Computed values

crystal  symmetry  theory  remark  formation energy [eV/atom]
tetragonal Fe$_4$Ge$_2$IrNi  P-4m2, no. 115  OFR2  doubtful: it includes the strain energy of another functional's geometry  -0.12